DFT results

formula, method, remark, ETS − E_free atom for penetration through the sheet [eV], relative energy of the pass-through transition state (zero: adatom on pristine sheet) [eV]
one V atom on suspended single-layer 1H-WSe₂ with one O substituting for Se on the upper side, RPBE on r²SCAN+rVV10 geometries, the same calculation in r2SCAN+rVV10 missed its lab check; the path crosses beside the opening, -0.05, 1.10